First-principles data

[PBEsol] rhombohedral Sc2Pd3Pt [R-3m], cell parameters taken from Sc2Co3Pt: lowest zone-centre optic mode frequency (negative when imaginary) = -105.0 1/cm
[GFN1-xTB (tight binding)] tetragonal GeSi4 [I-4m2]: lowest zone-centre optic mode frequency (negative when imaginary) = 74.08 1/cm